DFT results

| crystal | symmetry | functional | remark | E_form [eV per atom] |
|---|---|---|---|---|
| ReNi7 | Fm-3m | DFT-LDA | doubtful: it includes the strain energy of another functional's geometry | 0.06 |
| Cu2CdSiS4 | I-42m | r2SCAN meta-GGA | - | -0.65 |
| Ga2Al4AsBi5 | P3m1 | DFT-LDA | - | 0.01 |
| Ag3BiSe4 | I-42m | DFT (PBEsol) | - | -0.04 |
| ReMo3S8 | Imm2 | rVV10 | - | -0.82 |
| Pb3SnCd2S6 | P-3m1 | DFT (PBEsol) | - | -0.52 |
| Sc3PtAu2 | P4/mmm | DFT-LDA | - | -0.97 |
| Rh2CoSn | I4/mmm | DFT (PBEsol) | - | -0.21 |